Calculated properties

[HSE06] Ti3TaRu4 (P4/mmm), (110) slab, 10.9-Å-thick slab: density of states N(E) averaged over approximately EF ± 0.2 eV = 0.455 states/eV per atom
[r2SCAN] Cu5Sn (Cmmm), (100) slab, 7.6-Å-thick slab: surface energy γ = 1.30 J m-2
[HSE06] GaAlSb2 (C222): density of states N(E) averaged over approximately EF ± 0.4 eV = 0.319 states/eV per atom
[r2SCAN] CuGaSn2O6 (R3), neutral Ga-on-Cu antisite, 40-atom cell, from the pure elements: E_form = -0.93 eV
[r2SCAN] Sr3Sn2O7 (Cmcm), Rb substituting for Sr (5-fold site), 1 in 6: length of lattice vector a = 20.62 Å, b = 5.811 Å, lattice parameter c = 5.778 Å, average distance from the dopant site to its 5 nearest neighbors = 2.861 Å, ΔV_atom/V_atom = 1.598 %
[r2SCAN+SOC] Hf5NbN6 (P-6m2), neutral niobium vacancy, 48-atom supercell: density of states N(E) averaged over approximately EF ± 0.4 eV = 0.252 states/eV per atom
[r2SCAN] Rb2PdF3Br (Amm2): volume per atom = 22.6 Å3/atom
[BEEF-vdW] In2Ga3AlAs6 (Pmm2), Se substituting for As (site 4 of 4), 1 in 12: calculated energy gap between occupied and unoccupied states = 0.000 eV
[PBEsol] MgZrCo (Cmcm) (remark: without LO-TO splitting): highest-frequency Γ mode without LO–TO splitting = 279 cm⁻¹
[vdW-DF3-opt1] TiN3Cl3 (P-1), I substituting for Cl (site 2 of 3), 1 in 12: substitutional energy = 0.97 eV
[r2SCAN] WAlN2 (P3m1), (11-20) surface, 7.5 Å film: WF = 3.67 eV
[HSE06] perovskite YScO3, (001) slab, 10.8-Å-thick slab: CBM depth below vacuum = 1.63 eV
[r2SCAN] L12 CrPt3 (Pm-3m), Zn substituting for Pt, 1 in 24: density of states N(E) averaged over approximately EF ± 0.4 eV = 0.996 states/eV per atom, degree of spin polarisation around EF = 53.16 %, total spin magnetic moment of the cell = 23.52 Bohr magnetons, highest spin moment of any atom = 3.214 Bohr magnetons
[optB88-vdW] fluorite-type CoSi2 (Fm-3m), Na substituting for Si, 1 in 16: substitutional energy = 2.48 eV
[PBEsol] B2 RhAl (Pm-3m), rhenium dopant on an aluminum site, substituted fraction x = 1/16: substitutional energy = 4.55 eV
[PBEsol] TiNb5C2N4 (P1), boron dopant on a carbon site (next to 6 Nb), substituted fraction x = 1/8: density of states N(E) averaged over approximately EF ± 0.4 eV = 0.423 states/eV per atom
[HISS] Gd2Tl (P63/mmc), (11-20) surface, 5.4 Å film (remark: doubtful: the result may have an error that comes from the set-up or the analysis): highest spin moment of any atom = 7.554 Bohr magnetons
[PET-OMAD-S+D3(BJ) (machine-learned potential)] NaCa2NTe (C2/m): volume per atom = 20.6 Å3/atom
[WC] Ti5SiCN3 (Imm2) (remark: doubtful: it includes the strain energy of another functional's geometry): E_f = -1.38 eV per atom
[HSE06] RhNiCu2 (C2/m), (010) slab, 6.4-Å-thick slab (remark: doubtful): WF = 4.40 eV
[r2SCAN+rVV10] Co2PdNi4 (R-3m), (11-20) slab, 5.0-Å-thick slab: density of states N(E) averaged over approximately EF ± 0.2 eV = 0.927 states/eV per atom, degree of spin polarisation around EF = -61.26 %, highest spin moment of any atom = 2.156 Bohr magnetons
[TASK] Sr2CaP4 (Fdd2), (010) surface, 8.6 Å film: CBM depth below vacuum = 1.20 eV
[HSE06] In3Al3P4As2 (P3m1), silicon dopant on a phosphorus site (site 4 of 4), substituted fraction x = 1/12 (remark: doubtful): total spin magnetic moment of the cell = 0.000 Bohr magnetons, highest spin moment of any atom = 0.000 Bohr magnetons
[vdW-DF2] InAl8 (I4/mmm), (001) slab, 4.0-Å-thick slab (remark: doubtful): density of states N(E) averaged over approximately EF ± 0.2 eV = 0.499 states/eV per atom